Gd2HgO4 in C2/m / r2SCAN shifted to the HSE06 gap / zero-frequency electronic refractive index: 2.09 / electronic dielectric constant: 4.37 / 589 nm refractive index: 2.14 / long-wavelength refractive-index anisotropy: 0.137 / refractive-index anisotropy at 589 nm: 0.151 / Abbe number V$_d$: 28
3R-MoSeS in R3m / r2SCAN+rVV10 shifted to the HSE06 gap / zero-frequency electronic refractive index: 3.55 / electronic dielectric constant: 12.6 / 589 nm refractive index: 4.44 / long-wavelength refractive-index anisotropy: 0.768 / refractive-index anisotropy at 589 nm: 1.571 / threshold energy for direct absorption of 1 per micrometer: 2.01 eV
cubic PtSiS in #198 / r2SCAN shifted to the HSE06 gap / zero-frequency electronic refractive index: 3.67 / electronic dielectric constant: 13.5 / 589 nm refractive index: 4.44 / threshold energy for direct absorption of 1 per micrometer: 2.21 eV / calculated optical absorption onset relative to E$_g$: 0.26 eV / threshold energy for direct absorption of 10 per micrometer: 2.48 eV
Ba2TmNbO6 in Fm-3m / r2SCAN shifted to the HSE06 gap (remark: 4f levels left out) / zero-frequency electronic refractive index: 2.06 / electronic dielectric constant: 4.24 / 589 nm refractive index: 2.11 / Abbe number V$_d$: 31 / threshold energy for direct absorption of 1 per micrometer: 4.73 eV / calculated optical absorption onset relative to E$_g$: 0.23 eV
monoclinic CsYCd$_2$Br$_8$ in #12 / r2SCAN+rVV10 shifted to the HSE06 gap / zero-frequency electronic refractive index: 1.83 / electronic dielectric constant: 3.35 / 589 nm refractive index: 1.88 / long-wavelength refractive-index anisotropy: 0.060 / refractive-index anisotropy at 589 nm: 0.065 / Abbe number V$_d$: 25
monoclinic tin(IV) sulfate in #14 / r2SCAN shifted to the HSE06 gap / zero-frequency electronic refractive index: 1.65 / electronic dielectric constant: 2.71 / 589 nm refractive index: 1.66 / long-wavelength refractive-index anisotropy: 0.008 / refractive-index anisotropy at 589 nm: 0.008 / Abbe number V$_d$: 58
RbNaLiP in R3m / r2SCAN+rVV10 shifted to the HSE06 gap / zero-frequency electronic refractive index: 2.50 / electronic dielectric constant: 6.25 / 589 nm refractive index: 2.79 / long-wavelength refractive-index anisotropy: 0.077 / refractive-index anisotropy at 589 nm: 0.650 / threshold energy for direct absorption of 1 per micrometer: 0.71 eV
KCr(PO4)F in Pna21 / r2SCAN+U shifted to the HSE06 gap / zero-frequency electronic refractive index: 1.64 / electronic dielectric constant: 2.70 / 589 nm refractive index: 1.66 / long-wavelength refractive-index anisotropy: 0.008 / refractive-index anisotropy at 589 nm: 0.010 / Abbe number V$_d$: 46
Ba3Tc2O7 in I4/mmm / r2SCAN shifted to the HSE06 gap / zero-frequency electronic refractive index: 2.38 / electronic dielectric constant: 5.65 / 589 nm refractive index: 2.55 / long-wavelength refractive-index anisotropy: 0.070 / refractive-index anisotropy at 589 nm: 0.131 / Abbe number V$_d$: 8.5
monoclinic KCuAu$_2$S$_2$ in #12 / r2SCAN+rVV10 shifted to the HSE06 gap / zero-frequency electronic refractive index: 2.50 / electronic dielectric constant: 6.27 / 589 nm refractive index: 2.79 / long-wavelength refractive-index anisotropy: 0.353 / refractive-index anisotropy at 589 nm: 0.552 / threshold energy for direct absorption of 1 per micrometer: 2.43 eV
monoclinic AuGa$_5$Te$_8$ in #5 / r2SCAN+rVV10 shifted to the HSE06 gap / zero-frequency electronic refractive index: 3.26 / electronic dielectric constant: 10.6 / 589 nm refractive index: 3.91 / long-wavelength refractive-index anisotropy: 0.069 / refractive-index anisotropy at 589 nm: 0.329 / threshold energy for direct absorption of 1 per micrometer: 1.40 eV
tetragonal Ag$_5$InF$_8$ in #82 / r2SCAN shifted to the HSE06 gap / zero-frequency electronic refractive index: 1.83 / electronic dielectric constant: 3.36 / 589 nm refractive index: 1.90 / long-wavelength refractive-index anisotropy: 0.003 / refractive-index anisotropy at 589 nm: 0.022 / threshold energy for direct absorption of 1 per micrometer: 2.61 eV
tetragonal NaSbBr$_2$Cl$_4$ in #84 / r2SCAN+rVV10 shifted to the HSE06 gap / zero-frequency electronic refractive index: 1.90 / electronic dielectric constant: 3.61 / 589 nm refractive index: 1.98 / long-wavelength refractive-index anisotropy: 0.017 / refractive-index anisotropy at 589 nm: 0.016 / Abbe number V$_d$: 12
Ta2OTe4Br10 in P-1 / r2SCAN+rVV10 shifted to the HSE06 gap / zero-frequency electronic refractive index: 2.71 / electronic dielectric constant: 7.36 / 589 nm refractive index: 2.54 / long-wavelength refractive-index anisotropy: 0.718 / refractive-index anisotropy at 589 nm: 0.712 / threshold energy for direct absorption of 1 per micrometer: 1.46 eV
rhombohedral Tl$_2$YGaCl$_6$ in #148 / r2SCAN+rVV10 shifted to the HSE06 gap / zero-frequency electronic refractive index: 1.95 / electronic dielectric constant: 3.80 / 589 nm refractive index: 2.01 / long-wavelength refractive-index anisotropy: 0.043 / refractive-index anisotropy at 589 nm: 0.045 / Abbe number V$_d$: 22
CoSCl in C2/m / r2SCAN+rVV10 shifted to the HSE06 gap / zero-frequency electronic refractive index: 2.71 / electronic dielectric constant: 7.37 / 589 nm refractive index: 3.01 / long-wavelength refractive-index anisotropy: 0.499 / refractive-index anisotropy at 589 nm: 0.638 / threshold energy for direct absorption of 1 per micrometer: 2.70 eV
triclinic Ta$_2$Se$_9$ in #2 / r2SCAN+rVV10 shifted to the HSE06 gap / zero-frequency electronic refractive index: 3.09 / electronic dielectric constant: 9.53 / 589 nm refractive index: 3.66 / long-wavelength refractive-index anisotropy: 0.572 / refractive-index anisotropy at 589 nm: 1.880 / threshold energy for direct absorption of 1 per micrometer: 1.28 eV
Sr2HfCl8 in C2/m / r2SCAN+rVV10 shifted to the HSE06 gap / zero-frequency electronic refractive index: 1.76 / electronic dielectric constant: 3.10 / 589 nm refractive index: 1.79 / long-wavelength refractive-index anisotropy: 0.043 / refractive-index anisotropy at 589 nm: 0.046 / Abbe number V$_d$: 34
orthorhombic LiTlO in #59 / r2SCAN+rVV10 shifted to the HSE06 gap / zero-frequency electronic refractive index: 2.73 / electronic dielectric constant: 7.44 / 589 nm refractive index: 4.09 / long-wavelength refractive-index anisotropy: 0.207 / refractive-index anisotropy at 589 nm: 1.600 / threshold energy for direct absorption of 1 per micrometer: 1.61 eV
C6H8N2OS in P21/c / r2SCAN+rVV10 shifted to the HSE06 gap / zero-frequency electronic refractive index: 1.75 / electronic dielectric constant: 3.06 / 589 nm refractive index: 1.79 / long-wavelength refractive-index anisotropy: 0.224 / refractive-index anisotropy at 589 nm: 0.260 / Abbe number V$_d$: 25
Ca2V2O7(O2) in C2/c / r2SCAN shifted to the HSE06 gap / zero-frequency electronic refractive index: 1.81 / electronic dielectric constant: 3.29 / 589 nm refractive index: 1.85 / long-wavelength refractive-index anisotropy: 0.084 / refractive-index anisotropy at 589 nm: 0.090 / Abbe number V$_d$: 29
monoclinic Na$_2$TiO$_3$ in #15 / r2SCAN shifted to the HSE06 gap / zero-frequency electronic refractive index: 1.77 / electronic dielectric constant: 3.12 / 589 nm refractive index: 1.80 / long-wavelength refractive-index anisotropy: 0.124 / refractive-index anisotropy at 589 nm: 0.132 / Abbe number V$_d$: 33
cubic Ba$_4$Cu$_3$SnO$_9$ in #223 / r2SCAN shifted to the HSE06 gap / zero-frequency electronic refractive index: 2.26 / electronic dielectric constant: 5.12 / 589 nm refractive index: 2.48 / threshold energy for direct absorption of 1 per micrometer: 2.77 eV / calculated optical absorption onset relative to E$_g$: 0.45 eV / threshold energy for direct absorption of 10 per micrometer: 2.83 eV
triclinic C$_{18}$H$_{10}$O$_3$S$_3$ in #2 / r2SCAN+rVV10 shifted to the HSE06 gap / zero-frequency electronic refractive index: 2.06 / electronic dielectric constant: 4.24 / 589 nm refractive index: 2.69 / long-wavelength refractive-index anisotropy: 0.595 / refractive-index anisotropy at 589 nm: 1.893 / threshold energy for direct absorption of 1 per micrometer: 1.95 eV
rhombohedral Mg$_2$TaMoO$_6$ in #146 / r2SCAN+U shifted to the HSE06 gap / zero-frequency electronic refractive index: 2.13 / electronic dielectric constant: 4.56 / 589 nm refractive index: 2.22 / long-wavelength refractive-index anisotropy: 0.006 / refractive-index anisotropy at 589 nm: 0.010 / Abbe number V$_d$: 15
monoclinic Tl$_2$Cu$_2$Zr$_3$S$_8$ in #12 / r2SCAN shifted to the HSE06 gap / zero-frequency electronic refractive index: 2.84 / electronic dielectric constant: 8.07 / 589 nm refractive index: 3.27 / long-wavelength refractive-index anisotropy: 0.275 / refractive-index anisotropy at 589 nm: 0.366 / threshold energy for direct absorption of 1 per micrometer: 1.82 eV
monoclinic K$_3$BiSc$_2$Se$_6$ in #12 / r2SCAN+rVV10 shifted to the HSE06 gap / zero-frequency electronic refractive index: 2.53 / electronic dielectric constant: 6.38 / 589 nm refractive index: 2.74 / long-wavelength refractive-index anisotropy: 0.235 / refractive-index anisotropy at 589 nm: 0.338 / Abbe number V$_d$: 8.6
monoclinic InCrO$_4$F in #12 / r2SCAN shifted to the HSE06 gap / zero-frequency electronic refractive index: 1.92 / electronic dielectric constant: 3.69 / 589 nm refractive index: 2.00 / long-wavelength refractive-index anisotropy: 0.058 / refractive-index anisotropy at 589 nm: 0.071 / Abbe number V$_d$: 16
Tl2TiF6 in P-3m1 / r2SCAN shifted to the HSE06 gap / zero-frequency electronic refractive index: 1.80 / electronic dielectric constant: 3.22 / 589 nm refractive index: 1.83 / long-wavelength refractive-index anisotropy: 0.031 / refractive-index anisotropy at 589 nm: 0.033 / Abbe number V$_d$: 34
RbNa2CeF6 in R3 / r2SCAN+U shifted to the HSE06 gap / zero-frequency electronic refractive index: 1.42 / electronic dielectric constant: 2.02 / 589 nm refractive index: 1.43 / long-wavelength refractive-index anisotropy: 0.005 / refractive-index anisotropy at 589 nm: 0.005 / Abbe number V$_d$: 89
rhombohedral Ba$_3$Al$_3$As$_5$ in #167 / r2SCAN+rVV10 shifted to the HSE06 gap / zero-frequency electronic refractive index: 2.87 / electronic dielectric constant: 8.21 / 589 nm refractive index: 3.44 / long-wavelength refractive-index anisotropy: 0.017 / refractive-index anisotropy at 589 nm: 0.007 / threshold energy for direct absorption of 1 per micrometer: 2.05 eV
orthorhombic MgTa$_2$S$_4$ in #44 / r2SCAN shifted to the HSE06 gap / zero-frequency electronic refractive index: 3.32 / electronic dielectric constant: 11.1 / 589 nm refractive index: 4.61 / long-wavelength refractive-index anisotropy: 0.652 / refractive-index anisotropy at 589 nm: 2.232 / threshold energy for direct absorption of 1 per micrometer: 1.82 eV